With HSE06, we obtain for the (Lu_Hf + Si_Hf) complex in monoclinic HfO₂ (charge 0, spin 1/2, about C1 symmetry, nucleus: O with 1 Si at 1.74 Å, 1 Hf at 2.24 Å and 1 Lu at 2.85 Å, 2.12 Å from the atom with the most spin) (remark: a lower, rearranged state exists) a smallest-magnitude principal value of the ¹⁷O hyperfine tensor of 9.88 MHz, an intermediate-magnitude principal value of the ¹⁷O hyperfine tensor of 10.3 MHz, a principal component of A(¹⁷O) with the largest absolute value of -225 MHz and a core-polarization contribution to the ¹⁷O isotropic hyperfine coupling constant of 66.9 MHz. Calculations on B on Al's site next to C on N's site in wurtzite AlN (space group P63mc) (charge 0, spin 1/2, about C1 symmetry, nucleus: N with 1 B at 1.66 Å and 3 Al at 1.91 to 1.92 Å, 2.66 Å from the atom with the most spin) with HSE06 yield an a_iso(¹⁴N) of 7.78 MHz, a ¹⁴N dipolar HFCC A_dip (A∥ = A_iso + 2A_dip) of 2.09 MHz, a ¹⁴N NQCC of 1.51 MHz, a η_EFG of 0.08, an atomic spin population (Voronoi partitioning) of 0.037 electrons and a local s-channel spin population (PAW-sphere projection) of 0.003 electrons. Calculations on SiH₃CH₃* dissociation to SiH₂CH₃* + H* on the (111) face of Si-terminated CoSi₂ carrying 3.6 CO per nm² (1.12 nm² surface supercell) with harmonic transition-state theory on rev-vdW-DF2 (remark: this method missed its lab check on clean surfaces' barriers; any barrier to entering the layer is left out) yield a log10 of the unblocked reaction probability per gas-surface encounter at 300 °C (no blocking by the layer) of -4.8. Calculations on a surface Si atom (bonded to 3 O, and to N of the adsorbate; 0.1 Å below the adsorbate-free surface's top heavy atom) beside the adsorbed product of the step SiMe3(NMe2) → SiMe3* + NMe2* on bare alpha-quartz SiO₂ (0001) with a siloxane (Si–O–Si) bridged termination (coverage 0.70 × 10¹⁴ cm⁻²) with r2SCAN+rVV10 (remark: the product may have lower forms) yield a min. Si-O bond distance of 1.59 Å, a largest bonded Si–O distance of 1.73 Å and an interatomic distance of the Si-N bond (substrate to adsorbate) of 1.72 Å. Calculations on the (Zr_Y + Vac_Y) complex in bixbyite Y₂O₃ (charge -1, spin 1/2, on the Y site with 6 O at a mean 2.28 Å and the Y site with 6 O at a mean 2.28 Å, about C1 symmetry, nucleus: Zr with 6 O at 1.98 to 2.28 Å, part of the defect, 5.71 Å from the atom with the most spin) with HSE06 (remark: this charge is never the stable one; the isotropic part is numerically unsure by about 3 MHz; the isotropic part lacks core polarization) yield a ⁹¹Zr isotropic hyperfine coupling constant of 0.02 MHz. With r2SCAN+rVV10, we obtain for NbCl₅ adsorbed on Si(111)-(1×1)-H with monolayer H termination of the top Si atoms (undissociated, 0.87 molecules/nm²) (remark: not checked against measurements) an adsorption energy E_ads (negative = exothermic) of -0.38 eV. Calculations on the removal of one surface atom as CCl(g) on initially bare diamond(100), with symmetric dimers (2×1), after adsorbing 4.0 HCl per nm² (surface unit cell of 1.01 nm²) with HSE06//r2SCAN+rVV10 (remark: not checked against measurements; an upper bound; r2SCAN+rVV10's magnetism here may be an artefact) yield an energy cost of removal at the easiest site found, with any ligands abstracted from the surface of 8.90 eV. With r2SCAN + transition-state theory, we obtain for interstitial H in amorphous InGaZnO4 of low density (4.75 g/cm³) (168-atom sample no. 6) (remark: a learned potential made the glass; not checked against measurements) a ratio of proton to deuteron diffusion coefficients at 100 °C of 3.7, a ratio of proton to deuteron diffusion coefficients at 200 °C of 2.5, a ratio of proton to deuteron diffusion coefficients at 300 °C of 2.0 and a ratio of proton to deuteron diffusion coefficients at 400 °C of 1.8. With ωB97M-V/C-PCM//B3LYP-D4, we obtain for hydrolytic cleavage of the aluminum–phosphorus bond of the AlP model compound Al(OH)₂(H₂O)-PH₂ by H2O in an aqueous medium (model with 3 extra explicit waters, bond hydrolysis in pure water) (remark: this method missed its lab check; includes the metal's uptake of water; the metal may hold too few waters) a relative Gibbs energy of the pre-reactive complex (25 °C, separated reactants as zero) of -25.2 kJ/mol, a ΔG(TS) relative to separated reactants (Al–P bond breaking, H transfer, 25 °C) of 30.2 kJ/mol and a Gibbs free energy of the product complex relative to the separated reactants at 25 °C of -96.1 kJ/mol. Calculations on the intermediate in the aqueous cleavage of the Si-H bond of Si(SiH3)2F-H (a cluster model of silicon) by acid hydrolysis with H3O⁺ (3 further explicit waters, etchant at 1 mol/L, associative path; at this point: adduct) with B3LYP-D4/C-PCM yield an internuclear distance of the scissile Si–H bond to the leaving group of 1.477 Å, a new Si–O bond length of 2.337 Å and an angle between the newly formed bond and the leaving-group bond of 78 degrees. Calculations on atomic Cl adsorbed on Si-terminated NiSi2(111) precovered with 15.6 Si per nm² (1.15 nm² cell) with optB88-vdW//rev-vdW-DF2 (remark: the same calculation in rev-vdW-DF2 missed its lab check on clean surfaces) yield an E_ads (negative if bound) of -3.42 eV and a shift in adsorption energy vs. the clean surface (positive if weaker) of 0.15 eV. Calculations on an O atom (bonded to 3 Ga; 2.70 Å from the defect) at an O vacancy holding two H (charge +2; as one H on metal and a hydroxyl; the missing O was bonded to 2 Ga and 1 Zn; nearest metals Zn at 1.7 Å, Ga at 1.8 Å, Ga at 3.1 Å, Ga at 3.3 Å and Ga at 3.3 Å) in a-GaZnO (Ga:Zn = 2:1) with r2SCAN (remark: such values missed their lab check; a learned potential made the glass; includes a lasting rearrangement of the glass) yield a C_Q (e²qQ/h) of ¹⁷O of 6.31 MHz and a quadrupolar asymmetry of 0.34. With r2SCAN-D4/SMD//B3LYP-D4, we obtain for the Ga–N bond-breaking reaction with two HF in aqueous etching of GaN, modeled by the Ga(OH)₂(H₂O)-NHGa(OH)₂(H₂O) cluster (3 extra explicit H2O, [preassociated etchant] = 1 M, via initial coordination of the entering group to the metal) (remark: this method missed its lab check; includes the metal's uptake of water; the metal may hold too few waters; forms with a further bridge, which can be much lower, were left out) a free energy of intermediate 1 (bond not yet cleaved, new ligand other than water bound to the metal) at 25 °C with respect to the separated reactants of -49.9 kJ/mol and a relative free energy of TS2 at 25 °C (Ga-F bond formation, separated reactants taken as zero) of -26.6 kJ/mol. Calculations on the (C_Si + S_C) complex in 4H-SiC (4H polytype, charge +1, spin 1/2, on the hexagonal site of C and the quasi-cubic site of Si, about Cs symmetry, nucleus: C with 1 C at 1.56 Å and 3 Si at 1.89 to 1.96 Å, 1.56 Å from the atom with the most spin, mean of 2 alike) with PBEsol on HSE06 geometries yield an A_iso(¹³C) of -9.55 MHz, a dipolar part of the ¹³C hyperfine interaction, (A∥ − A_iso)/2 of 1.86 MHz and an atomic spin population (Voronoi partitioning) of 0.024 electrons. With HISS, we obtain for V_O defect in amorphous Ga-Zn oxide, Ga/Zn = 1/1 (162-atom model no. 5, E_F = E_CBM, chemical potential from ½O₂) (remark: a learned potential made the glass; not checked against measurements) a formation energy at the most stable site in charge state +2 of 4.29 eV. With r2SCAN, we obtain for Al on Ge's site next to interstitial H in diamond-cubic Ge (space group Fd-3m) (at the measured lattice, charge 0, Cs symmetry, atom: the defect's H, with 1 Ge and 1 Al as neighbours) (remark: the cell may be too small) a Ge-H-Al angle of 150 degrees.